First-principles data

| compound | case | functional | remark | energy change on ligand uptake [eV] |
|---|---|---|---|---|
| bare (0001) surface of α-Al2O3 | reaction Al* + Hdmae(g) → Al(dmae)* + H* (on O) (dmae = 2-dimethylaminoethoxide) at a top Al atom (originally bonded to 3 O), 1.37 nm² surface cell | RPBE//r2SCAN+rVV10 | not checked against measurements | -2.07 |
| defective α-AlF3(01-12) surface with one AlF3 added as an ad-unit | reaction Al* + pyridine(g) → Al(py)* (py = pyridine) at the added Al atom (originally bonded to 5 F), 1.92 nm² surface cell | r2SCAN+rVV10 | not checked against measurements; a state may be metastable | -1.41 |
| (100) ScF3 at the fivefold site | reaction Sc* + F* + HCl(g) → ScCl* + HF(g) at a top Sc atom (originally bonded to 5 F), 1.62 nm² surface cell | HSE06-D3(BJ)//r2SCAN+rVV10 | not checked against measurements | 0.04 |
| fluorinated monoclinic HfO2(-111), with 18.3 F per nm² | reaction HfCl3* + F* + HCl(g) → HfCl4* + HF(g) at a top Hf atom (originally bonded to already come out onto the surface, 6.3 Å from its site, and has 6 F), in a rebuilt form of the surface, 1.31 nm² cell | RPBE//r2SCAN+rVV10 | not checked against measurements; a state may be metastable; includes a rearrangement of the surface; the surface has many rebuilt forms, and lower ones may exist; the surface is metastable, as it has a lower form | 1.39 |
| clean w-ZnO(10-10) | reaction Zn(dmae)* + Hdmae(g) → Zn(dmae)2* + H* (on O) (dmae = 2-dimethylaminoethoxide) at a top Zn atom (originally bonded to 3 O), 1.34 nm² surface cell | HSE06-D3(BJ)//r2SCAN+rVV10 | not checked against measurements; crowded by its periodic images | -2.43 |
| surface-chlorinated monoclinic HfO2(-111) (Cl coverage: 9.2 atoms/nm²) | reaction Hf(CH3)2* + Cl* + CH4(g) → Hf(CH3)3* + HCl(g) at a top Hf atom (originally bonded to 4 O and 3 Cl), 1.31 nm² surface cell | rev-vdW-DF2//r2SCAN+rVV10 | not checked against measurements; includes the strain of a crowded layer; may include a rearrangement of the surface | 2.38 |
| (10-14) surface of NiCl2 | reaction Ni* + SMe2(g) → Ni(SMe2)* at a top Ni atom (originally bonded to 5 Cl), 1.44 nm² surface cell | rev-vdW-DF2//r2SCAN+rVV10 | not checked against measurements | -1.15 |
| (010) surface of fluorinated β-Ga2O3, 11.6 F atoms/nm² | reaction Ga* + F* + HCl(g) → GaCl* + HF(g) at a top Ga atom (originally bonded to 3 F and 2 O), 1.37 nm² surface cell | HSE06-D3(BJ)//r2SCAN+rVV10 | not checked against measurements; the surface is metastable, as it has a lower form | -0.53 |